DFT results

r2SCAN run on ScGe2InSeS4 (Cm) finished: average electron effective mass = 0.63 mₑ
PBEsol run on monoclinic Sr2Sc2O5 (C2/m, #12) finished: average electron effective mass = 0.89 mₑ
AM05 run on trigonal Ca3SrTaNbO9 (P3m1, #156) finished: formation enthalpy = -2.94 eV per atom
r2SCAN+SOC run on hexagonal BaPtP (P-6m2, #187) finished: cell volume per atom = 24.2 Å³ per atom
LC-ωPBE run on trigonal NaAlMo2O8 (P-3m1, #164) finished: calculated band-gap energy = 11.21 eV [experiment: NaAlMo2O8 (monoclinic, C2/c): optical gap = 4.5 eV (ceramic, diffuse reflectance)]
r2SCAN0 run on tetragonal NaYW2O8 (I-4, #82) finished: cell volume per atom = 12.4 Å³ per atom
PBEsol run on monoclinic Na4H4TeSSe2 (Cm, #8) finished: mean high-frequency relative permittivity = 4.125, long-wavelength index of refraction (isotropic average) = 2.031
LDA run on Sc2ZrAgCu2Al3 (Amm2) (remark: doubtful: it includes the strain energy of another functional's geometry) finished: formation enthalpy = -0.42 eV per atom